Simulation summary

With a mean-field microkinetic model on RPBE//rev-vdW-DF2 (worse than guessing on published processes), we obtain for thermal ALD of Ru on Ru(0001) using Ru(Me-amd)2(CO)$_2$ and Al(CH$_3$)$_3$ (doses: 10 Pa for 2 s then 100 Pa for 10 s, with 5 s purges, Me-amd: N,N'-dimethylacetamidinate) (remark: this model missed its lab check; the model has no sink for the precursor's carbon, so any that stays limits growth; no growth of Ru, with solid C favoured; that may be false, as this functional puts deposition too far uphill; the co-reactant alone keeps depositing its own metal) a net growth per cycle (GPC) of Ru at 400 °C of 0.00 atoms/nm².